Simulation summary

We ran rev-vdW-DF2//r2SCAN+rVV10 on the etch step *Re + *F → ReF(g) (the Re is an adatom, and takes F from the terrace) on Re(0001) with 1.0 F/nm² on the terrace (1.05 nm² cell) (remark: not checked against measurements) and found that its reaction energy excluding product desorption is -1.04 eV. When Ta(NH₂)I₂(ads) → TaI₂(ads) + NH₂(ads) on ε-TaN(101̄1) (N termination) is calculated with harmonic transition-state theory on optB88-vdW//rev-vdW-DF2 (remark: the same calculation in rev-vdW-DF2 missed its lab check on barriers), the 200 °C forward rate constant, log10(k/s⁻¹) is 5.3, the 300 °C forward rate constant, log10(k/s⁻¹) is 6.6, the 400 °C forward rate constant, log10(k/s⁻¹) is 7.6 and the log10(k_rev/s⁻¹) at 300 °C, per site at unit coverages is 4.0. When Au on Si's site next to interstitial F in diamond cubic Si (Fd-3m) (charge +1, Cs but nearly C3v symmetry) is calculated with RPBE at r2SCAN's lattice (remark: further local modes may be missing), the defect bond length d_F-Si from a single-k-point calculation in the 64-site supercell is 1.642 Å. We ran RPBE//r2SCAN+rVV10 on the reaction MoCl5 → MoCl4* + Cl* (dissociative adsorption) on bare TiN(100) surface (1.16 nm² cell) (remark: r2SCAN+rVV10 missed its lab check on barriers; its electronic state is in doubt) and found that its activation barrier relative to the adsorbed state is 0.89 eV, its transition state energy with respect to the isolated reactants is -2.97 eV and its activation energy for the back reaction is 1.00 eV. When the dissociation of Ir(C₂H₄)⁻ into Ir⁻ and C₂H₄ in the gas phase is calculated with ωB97M-V//ωB97X-D3(BJ) (remark: not checked against measurements; unsure, as CCSD(T) disagrees; a ground state's spin is unsure; spin-contaminated), the E_diss at 0 K is 0.99 eV. When single Y atom on freestanding 1H-phase MoS₂ monolayer with both S atoms removed from each of two neighbouring columns (where it lands, in a periodic sheet of 77 atoms) is calculated with HSE06+rVV10 on r2SCAN+rVV10 geometries, the highest occupied level relative to vacuum on the atom side is -5.26 eV and the LUMO energy referenced to vacuum at the atom-bearing face is -4.52 eV. We ran r2SCAN+rVV10 on the reaction Mo(cht)(CO)3 → Mo(cht)(CO)2* + CO* (Mo(cht)(CO)3 = tricarbonyl(cycloheptatriene)molybdenum) at a full inhibitor layer of 3-hexyne (bound by hexyne → C6H9* + ½ H2; 3.3 per nm²) on clean Mo(110) (1.54 nm² cell) (remark: not checked against measurements) and found that its E(adsorbed products) − E(separated reactants) is -0.44 eV. We ran r2SCAN on a Zn atom (bonded to 4 O at 1.94 to 2.09 Å) in amorphous In-Ga-Zn-O (In:Ga:Zn = 1:1:2) (defect-free, quenched sample 6) (remark: such values missed their lab check; a learned potential made the glass; the sign means little, as η is near 1) and found that its ⁶⁷Zn quadrupole coupling C_Q (eQV_zz/h) is -9.2 MHz and its asymmetry parameter of the nuclear quadrupole interaction is 0.95. When one Sn atom on free-standing graphene with a divacancy whose 4 rim atoms each carry one H (where it lands, in a periodic sheet of 74 atoms) is calculated with r2SCAN+rVV10, the work function on the side with the atom is 3.97 eV. When carbon replacing silicon (C_Si) in β-Si₃N₄ (P6₃/m) (charge -1, spin 1/2, about C1 symmetry, nucleus: N with 1 C at 1.44 Å and 2 Si at 1.75 to 1.76 Å, 1.44 Å from the atom with the most spin) is calculated with PBEsol on HSE06 geometries (remark: this charge is never the stable one), the isotropic part of the nitrogen-14 hyperfine tensor is -3.61 MHz, the ¹⁴N dipolar HFCC A_dip (A∥ = A_iso + 2A_dip) is 2.85 MHz, the e²Qq/h (¹⁴N) is -3.15 MHz and the integrated spin magnetization in the atom's Voronoi volume is 0.064 electrons. When Ca/Zr co-doped rocksalt AlN with 25% Ca and 25% Zr on the cation sites (stress-free, one quasi-random Al24Ca12Zr12N48 cell) is calculated with PBEsol (remark: not checked against measurements), the a lattice parameter is 4.454 Å. We ran HSE06 on a silicon vacancy (V_Si) in the vicinity of the Si(001)-Si₃N₄ interface (2.5 Å into the Si from interface 2, at a site bonded to 4 Si) (remark: one site in one model; one charge is only metastable; includes a wider rearrangement of the stack; not converged with the cell's size; this method missed its lab check) and found that its defect level for the vertical transition from charge 0 to -1, measured from the silicon valence band edge is 1.30 eV, its E(q = -1, geometry of q = 0) − E(q = -1, relaxed geometry) is 0.16 eV, its defect level for the vertical transition from charge -1 to 0, measured from the silicon valence band edge is 0.87 eV, its E(q = 0, geometry of q = -1) − E(q = 0, relaxed geometry) is 0.27 eV and its ΔQ (0/-1) is 1.3 amu^½ Å. We ran HSE06 on the copper interstitial (Cuᵢ) in corundum (Al₂O₃) (charge +2, spin 1/2, about Ci symmetry, nucleus: O with 4 Al at 1.84 to 2.00 Å, 4.61 Å from the atom with the most spin, mean of 4 alike) and found that its principal component of A(¹⁷O) with the smallest absolute value is -0.46 MHz, its ¹⁷O HFC principal value Aii (second largest in magnitude) is -0.46 MHz, its principal component of A(¹⁷O) with the largest absolute value is -1.95 MHz and its core-polarization contribution to the ¹⁷O isotropic hyperfine coupling constant is 0.30 MHz. We ran PBEsol ΔSCF on HSE06 geometries on an O atom (bonded to 3 Al at 1.74 to 1.88 Å; 2.7 Å from the defect's centre; 2.9 Å into the amorphous Al2O3 from the interface at the Ga face (0001) of GaN) at an O vacancy (charge 0; 4.8 Å into the amorphous Al2O3 from the interface at the Ga face (0001) of GaN) in a stack of Al₂O₃/GaN(0001) (remark: atoms' shifts narrowly missed their lab check; one small model of the interface; the glass has partly ordered) and found that its O 1s core-electron binding energy shift (ΔCEBE), zeroed at the interior average of the amorphous Al₂O₃ film without the defect is -0.87 eV, its initial-state component of the O 1s binding-energy shift, referenced to the average peak position inside the pristine a-Al₂O₃ is -0.70 eV and its total minus initial-state O 1s BE shift, both measured from the mean line inside the amorphous Al₂O₃ with the defect absent is -0.17 eV. We ran scalar-relativistic MP2 on a free pair of neutral helium and hafnium atoms (lowest electronic state found, head-on collision, by centre-of-mass energy) (remark: not checked against measurements) and found that its r_min(E = 300 eV) is 0.4666 Å, its r_min(E = 1000 eV) is 0.2947 Å and its r_min(E = 3000 eV) is 0.1816 Å. When the reaction O-H* + Ru(EtCp)2 → O-Ru(EtCp)* + EtCpH (Ru(EtCp)2 = bis(ethylcyclopentadienyl)ruthenium) at a full inhibitor layer of (dimethylamino)trimethylsilane (bound by SiMe3(NMe2) + H* → SiC3H9* + C2H7N; 2.7 per nm²) on model native oxide of W: a-WO₃, 4.1 OH nm⁻² (1.46 nm² cell, gas at 10 Pa) is calculated with transition-state theory on r2SCAN+rVV10 (remark: not checked against measurements; a higher saddle may lie on the way; an unconfirmed saddle; one patch of a glass that a learned potential made; with estimated vibrations), the Arrhenius activation energy at 250 °C, relative to the adsorbed state is 3.42 eV, the base-10 logarithm of the Arrhenius A factor for reaction from the adsorbed precursor state in s⁻¹ at 250 °C is 13.2, the base-10 logarithm of the unimolecular rate constant from the adsorbed state in s⁻¹ at 250 °C is -19.8, the decadic logarithm of the reverse reaction rate constant, k in s⁻¹, at 250 °C is 10.9 and the log10 of the reaction probability at 250 °C is -32.7. When substitutional chromium (Cr_Ge) in Ge-I (charge -1, 3 unpaired electrons, no free-carrier scattering, 1e20 defects/cm³) is calculated with PBEsol (partly with r2SCAN force constants) + T-matrix and Boltzmann transport (remark: the same calculation in r2SCAN missed its lab check on dopants that give free carriers; leaves out scattering by the defect's spin or reorientation; from a small supercell, whose images affect the defect strongly; the host's gap nearly or wholly closes in this functional), the mean phonon-defect scattering rate at 0.5 THz (mass perturbation only) is 0.0011 ns⁻¹, the mean phonon-defect scattering rate at 1 THz (mass perturbation only) is 0.020 ns⁻¹, the mean phonon-defect scattering rate at 1.5 THz (mass perturbation only) is 0.17 ns⁻¹, the mean phonon-defect scattering rate at 2 THz (mass perturbation only) is 1.3 ns⁻¹, the mean phonon-defect scattering rate at 3 THz (mass perturbation only) is 3.6 ns⁻¹ and the mean phonon-defect scattering rate at 4 THz (mass perturbation only) is 0.77 ns⁻¹. We ran ωB97X-D3(BJ) on gaseous SiMeCl3⁻ (doublet, anion of: trichloro(methyl)silane) and found that its Si–C distance is 1.886 Å, its length of the shortest bond between central Si and ligand Cl is 2.125 Å, its longest centre–ligand distance r_max(Si–Cl) is 2.284 Å, its smallest angle between Si–C and Si–Cl bonds at the same Si atom is 96 deg, its widest C–Si–Cl angle is 104 deg and its smallest chlorine–silicon–chlorine angle is 98 deg. When CH₂CCH₂(ads) → CH₂CCH(ads) + H(ads) on the Ir(211) surface is calculated with rev-vdW-DF2 (remark: this method missed its lab check), the intrinsic activation energy of the surface step, from the adsorbed reactant is 0.55 eV and the transition-state level on the energy profile, with the gas-phase reactant as zero is -2.46 eV. We ran PBEsol on NbReSi (Ima2) (r2SCAN structure, axes c < a < b) and found that its ballistic conductance per unit area across the (001) plane is 0.187 ×10¹⁵ S/m², its ballistic conductance per unit area across the (100) plane is 0.250 ×10¹⁵ S/m², its ballistic conductance per unit area across the (010) plane is 0.214 ×10¹⁵ S/m², its ballistic conductance per unit area across the (110) plane is 0.243 ×10¹⁵ S/m², its ballistic conductance per unit area across the (101) plane is 0.231 ×10¹⁵ S/m² and its ballistic conductance per unit area across the (011) plane is 0.199 ×10¹⁵ S/m². When the third transition state in the aqueous cleavage of the Zr-O bond of Zr(OH)3-OSi(OH)3 (a cluster model of a silicate of Zr) by HF (3 further explicit waters, etchant at 1 mol/L, a path on which the metal first binds the new group; at this point: Zr-O breaks) is calculated with B3LYP-D4/C-PCM, the Zr–O(leaving group) distance is 3.149 Å and the imaginary frequency magnitude is 76 1/cm. We ran PBE0-D3(BJ) on the gas-phase reaction MnH(CO)5 → Mn(CO)5 + H and found that its R(Mn-H_LG) in the reactant, LG = leaving group is 1.561 Å, its total Mayer-Wiberg bond order to the leaving ligand is 0.48, its relaxed bond force constant k_relaxed for the bond that dissociates is 208 N/m, its Bader charge of the leaving ligand in the reactant is -0.19 e and its non-ZPE-corrected dissociation energy to fragments in their unrelaxed geometries is 283 kJ/mol. We ran ωB97M-V//ωB97X-D3(BJ) on the electron-attachment-induced cleavage of vapor-phase AsO(OH) into neutral As(OH) and the atomic oxygen anion (remark: not checked against measurements) and found that its thermochemical threshold at 0 K is 4.09 eV. When HfCo₃B₂ (P6/mmm) (r2SCAN structure) is calculated with LAK (remark: the lattice has imaginary phonons at 295 K in one or more functionals), the (ρ₀λ)_a, constant mean free path is 23.9 ×10⁻¹⁶ Ω m², the product of bulk resistivity and electron mean free path for current along c, with constant mean free path is 5.96 ×10⁻¹⁶ Ω m² and the ρλ product (constant mean free path, from the direction-averaged conductivity) is 11.9 ×10⁻¹⁶ Ω m².